DFT results

KFr3F4 in Cmmm / r²SCAN shifted to the HSE06 gap+SOC / refractive index at 589 nm for light polarized along a: 1.57 / refractive index along the b axis at 589 nm: 1.58 / refractive index for 589 nm light polarised parallel to the c-axis: 1.58